DFT results

## Heusler Co2FeSn [Fm-3m], double counting: fixed, kelvin: 600
r2SCAN+DMFT at 600 K with a fixed double counting results
relative DMFT spectral weight of the magnetic ions at the poorer gap edge (taken as 0 for no gap or a gap set by a wide band): 0.00 %

## rhombohedral NaAsS2 [R-3]
r²SCAN results
magnetization M: 0.00 μ_B/atom

## rhombohedral NiGeB2O6 [R-3]
r²SCAN results
ρ: 4.84 g cm⁻³
energy relative to competing phases: -6 meV atom⁻¹
cohesion energy: 5.87 eV per atom

## monoclinic Nb4TaSe2S2 [C2/m]
r2SCAN+rVV10 results
shear modulus G: 68 GPa
Young's modulus: 175 GPa